Crystal  Space group  Case  Theory  Remark  Result
HfSiO4  I41/amd  F on O's site next to interstitial H, charge -1, spin 1/2, about C1 symmetry, nucleus: Hf with 7 O at 2.16 to 2.34 Å and 1 F at 2.26 Å, with the most spin  r2SCAN on HSE06 geometries  hardly checked against measurements for such a metal; this charge is never the stable one; the orbital term is left out, and may be large; the isotropic part lacks core polarization  isotropic component of the ¹⁷⁷Hf hyperfine tensor -16.4 MHz; axial part (A∥ − A_iso)/2 of the ¹⁷⁷Hf hyperfine tensor -10.6 MHz
zincblende GaP  -  Te-on-P substitution next to H at an interstitial site (Te_P–H_i), charge 0, atom: Ga with 1 H at 1.62 Å, 3 P at 2.34 Å and 1 Te at 3.03 Å, 1.6 Å from the defect  r2SCAN ΔSCF  such values missed their lab check, which had only other elements; one k-point can split like atoms by about 0.3 eV  change in gallium 2p binding energy from its perfect-crystal value -0.46 eV; Ga 2p BE shift due to initial-state effects, relative to the perfect lattice -0.42 eV; screening contribution to the Ga 2p binding-energy shift with respect to the pristine crystal -0.04 eV
the reaction Mo((CH3)3CN)2Cl2* → Mo(CH3C(CH2)(CH3)N)((CH3)3CN)Cl2* + H* on Mo(110) precovered with 3.4 C2H5 per nm²  -  1.75 nm² cell  harmonic transition-state theory on rev-vdW-DF2  this method missed its lab check on clean surfaces' barriers; may be too fast, as any rise to the separated fragments isn't counted  log10 of the unblocked reaction probability per gas-surface encounter at 300 °C (no blocking by the layer) 0.0
amorphous multicomponent oxide with In, Ga and Zn cations in a mole ratio of 1:2:1  -  nearest metal to an H on metal at an O vacancy holding one H (charge -1; with two electrons trapped on metals)  HSE06 on r2SCAN geometries  such values missed their lab check; a learned potential made the glass; some sites may ionize in a larger cell; some sites aren't minima in HSE06; some sites include a lasting rearrangement of the glass; most sites are probably less stable than at charge +1  absolute ⁷¹Ga C_Q (mean of 15 sites where that metal is Ga) 20.1 MHz; lower end of the range of unsigned ⁷¹Ga quadrupole couplings C_Q at 15 such gallium sites 8.1 MHz; highest gallium-71 quadrupolar coupling magnitude C_Q across 15 sites where the atom is gallium 35.1 MHz; 1σ spread in the absolute ⁷¹Ga quadrupole coupling constant C_Q across 15 sites where the atom is Ga 7.6 MHz; mean magnitude of the ⁷¹Ga quadrupole coupling constant C_Q over the 9 sites bonded to 3 O and 1 H 21.9 MHz; mean magnitude of the ⁷¹Ga quadrupole coupling constant C_Q over the 6 sites bonded to 4 O and 1 H 17.3 MHz
PtSi  Pnma  interstitial Cl, having pushed one Pt off its site  r2SCAN + defect scattering theory  not checked against measurements; the crystal distorts easily, so it may depend on the cell; less reliable, as a host atom has left its site; may depend on the cell's size  direction-averaged residual resistivity per atomic percent in the dilute limit 67.5 μΩ cm per at.%
cubic TaC (tantalum carbide)  Fm-3m  freestanding 1.79-nm-thick (100)-oriented thin film, 8 atomic layers, 300 K, current along [001]  r2SCAN meta-GGA  not checked against measurements  Sharvin conductance per unit width 21.9 G₀/nm; ballistic conductance per unit cross-sectional area 0.948 ×10¹⁵ S/m²; Sharvin conductance per unit area relative to the bulk value 1.01; ratio of electrical conductivity to that of the bulk for a common constant relaxation time 0.844
baddeleyite-type HfO2  -  S-on-O substitution next to a S-on-O substitution (SO–SO), charge -1, spin 1/2, on the O site with 3 Hf at a mean 2.08 Å and the O site with 3 Hf at a mean 2.08 Å, about C1 symmetry, nucleus: S with 4 Hf at 2.40 to 3.09 Å and 1 O at 2.72 Å, part of the defect, 2.41 Å from the atom with the most spin  PBEsol on HSE06 geometries  -  quadrupole coupling constant (QCC) eQV_zz/h for sulfur-33 -6.83 MHz; local spin population from Voronoi analysis 0.015 electrons
amorphous multicomponent oxide with In, Ga and Zn cations in a mole ratio of 1:3:6  -  O atom (bonded to 3 Zn; 3.90 Å from the defect) at interstitial H (charge +1; as a hydroxyl; nearest metals Zn at 2.4 Å, Zn at 2.4 Å, Zn at 2.6 Å, Ga at 2.8 Å and Zn at 2.8 Å)  r2SCAN meta-GGA  such values missed their lab check; a learned potential made the glass; includes a lasting rearrangement of the glass  ¹⁷O quadrupole coupling constant (C_Q) 3.65 MHz; asymmetry parameter of the nuclear quadrupole interaction 0.07
anatase TiO2 (I41/amd) with Ta on 1.56% of the Ti sites (4.6×10²⁰ cm⁻³)  -  periodic array of neutral dopants, at the undoped r2SCAN lattice, no spin-orbit coupling  TASK on r2SCAN geometries  the same calculation in HSE06 missed its lab check  computed dopant-induced band-gap change ΔEg between host-derived band edges 0.043 eV
SiH2CH3 on Si-terminated CoSi2(111) with 16.1 preadsorbed Si atoms per nm²  -  1.12 nm² cell  optB88-vdW//rev-vdW-DF2  the same calculation in rev-vdW-DF2 missed its lab check on clean surfaces  ΔEf (vs. CH4(g), SiH4(g), H2(g)) -0.58 eV; shift in adsorption energy vs. the clean surface (positive if weaker) 0.00 eV
zincblende GaAs  -  Ga antisite on the As site next to a Te-on-As substitution (GaAs–TeAs), charge 0, spin 1/2, about Cs symmetry, nucleus: Ga with 4 As at 2.46 Å, 6.18 Å from the atom with the most spin  r2SCAN on HSE06 geometries  -  local spin population from Voronoi analysis 0.022 electrons
Ruddlesden-Popper Ba4Ti3O10  -  (001) film at 0% biaxial strain, space group Fmm2, the ideal Ruddlesden-Popper cell's axes a ≤ b  GGA-PBEsol  the same calculation in PBEsol on the r2SCAN+rVV10 structure missed its lab check  electronic contribution to the permittivity along a 5.64; ε∞ along b 5.64; optical permittivity ε∞ along c 5.65
wurtzite CdS  P6_3mc  Re-on-Cd substitution (ReCd)  r2SCAN+rVV10 with HSE06 band edges  spin-orbit coupling matters here, and is left out; less sure for a partly filled d or f shell  transition level ε(2+/+) measured from the VBM 0.98 eV; transition level ε(2+/+) measured down from the CBM 1.25 eV; transition level ε(+/0) measured from the VBM 2.07 eV; transition level ε(+/0) measured down from the CBM 0.16 eV
m-phase ZrO2 (P21/c), Mg dopant at 3.12% of cation sites, O vacancies at 1.56% (charge-compensating) and 3.12% (uncompensated) of O sites  -  stress-free, one quasi-random Zr31MgO61 cell  r2SCAN+rVV10  not checked against measurements  minimum pseudocubic lattice parameter 5.140 Å; second-longest pseudocubic lattice parameter 5.198 Å; largest pseudocubic lattice parameter 5.305 Å
α-cristobalite SiO2(101) with a single-silanol density of 4.9 nm⁻²  -  band of the O-H stretch of hydrogen-bonded OH bonded to Si (one mode per cell) at the reacting site before the step O-HfCl3* + N2H4 → O-HfCl2(NHNH2)* + HCl (earlier: HfCl4 binds at O-H and loses Cl as HCl), 1.6 nm² cell  GGA-PBEsol  not checked against measurements  out-of-plane IR intensity per cell 130 km/mol
6-layer WS2 with the layer registry AbA/BcB/CaC/BcB/CaC/AbA  -  sites lettered from the bottom, anions in capitals  optB86b-vdW  not checked against measurements  fixed lattice constant (a = a_monolayer) 3.168 Å; potential step ΔV (upper minus lower vacuum) -172.5 mV; vertical 2D polarization (up is positive) -1.527 pC/m
fivefold-coordinated site on CrF3(01-12)  -  reaction Cr* + 3 F* + H(Me2amd)(g) → Cr vacancy + CrF2(Me2amd)(g) + HF(g) (Me2amd = N,N'-dimethylacetamidinate) at a top Cr atom (originally bonded to 5 F), 1.27 nm² cell  RPBE//r2SCAN+rVV10  r2SCAN+rVV10 missed its lab check on which materials etch; includes a rearrangement of the surface  overall ΔE per removed atom 3.11 eV
amorphous multicomponent oxide with In, Ga and Zn cations in a mole ratio of 2:1:2  -  O atom (of a hydroxyl; neighbours Zn at 2.13 Å (which has 5 O), In at 2.21 Å (6 O), Zn at 2.21 Å (5 O); H at 0.965 Å; 0.96 Å from the defect) at interstitial H (charge -1; as a hydroxyl; nearest metals In at 2.7 Å, Zn at 2.7 Å, Zn at 2.7 Å, Ga at 2.9 Å and Zn at 3.0 Å)  LAK ΔSCF on r2SCAN geometries  a learned potential made the glass; metals trap two of the electrons, and in HSE06 such forms are almost never as stable as charge +1; includes a lasting rearrangement of the glass; without the cell's charged background, about 0.2 eV higher per unit of positive charge  O 1s BE shift vs. mean O BE of the defect-free film 1.22 eV
sapphire (Al2O3)  -  Hf-on-Al substitution next to a Mg-on-Al substitution (HfAl–MgAl), charge +1, spin 1/2, about C1 symmetry, nucleus: O with 4 Al at 1.89 to 2.07 Å, 2.37 Å from the atom with the most spin  r2SCAN on HSE06 geometries  in a test radical the isotropic part was over 25% off the all-electron value  isotropic ¹⁷O HFCC -47.1 MHz; electron–nuclear dipolar coupling constant T for ¹⁷O (A∥ = A_iso + 2T) -48.1 MHz
the aqueous oxidation of the Si-Sb bond of SiH2(OH)-SbH2 (a cluster model of antimony-doped silicon) by H2SO5  -  3 further explicit waters, etchant at 1 mol/L, its parts already together, one-step oxidation  ωB97M-V/SMD//B3LYP-D4  this method missed its lab check; the change with temperature is unreliable; a lower path may exist  overall free-energy barrier ΔG‡ (80 °C, largest climb from the reactants or any earlier minimum) 77.1 kJ mol⁻¹; log10 k (Eyring, per bond, k in s⁻¹, 80 °C, 1 M preassociated etchant) 1.5; overall free-energy barrier ΔG‡ (130 °C, largest climb from the reactants or any earlier minimum) 85.8 kJ mol⁻¹; log10 k (Eyring, per bond, k in s⁻¹, 130 °C, 1 M preassociated etchant) 1.8
the gas-phase dissociative ionization e⁻ + TaFCl4 → TaCl4 + F⁺ + 2 e⁻  -  -  CCSD(T)//ωB97X-D3(BJ)  not checked against measurements  thermochemical threshold Eth(0 K) 22.69 eV
cubic CeO2  -  B-on-Ce substitution (BCe)  DD-RSH-CAM  r2SCAN misplaces the host's 4f levels; this method missed its lab check  transition level ε(3+/+) measured from the VBM 1.95 eV; transition level ε(3+/+) measured down from the CBM 3.18 eV; transition level ε(+/−) measured from the VBM 2.01 eV; transition level ε(+/−) measured down from the CBM 3.13 eV
alpha-GaN  -  Sc-on-Ga substitution next to F at an interstitial site (Sc_Ga–F_i), charge 0, spin 1/2, about Cs symmetry, nucleus: Ga with 4 N at 1.94 to 1.95 Å, 4.15 Å from the atom with the most spin, mean of 2 alike  HSE06 hybrid DFT  this charge is never the stable one; the isotropic part lacks core polarization  smallest-magnitude principal value of the ⁶⁹Ga hyperfine tensor 0.26 MHz; ⁶⁹Ga A-tensor eigenvalue of intermediate magnitude -4.37 MHz; ⁶⁹Ga A-tensor eigenvalue of largest magnitude -4.80 MHz
ZrO2(-111) (monoclinic, fluorinated surface, 18.0 F/nm²)  -  reaction Zr* + 4 F* + 4 SiBr4(g) → Zr vacancy + ZrBr4(g) + 4 SiFBr3(g) at a top Zr atom (originally bonded to 6 F; already out on the surface, 6.4 Å from its lattice site), in a rebuilt form of the surface, 1.33 nm² cell  RPBE//r2SCAN+rVV10  r2SCAN+rVV10 missed its lab check on which materials etch; the surface has many rebuilt forms, and lower ones may exist; the surface is metastable, as it has a lower form  overall ΔE per removed atom 0.00 eV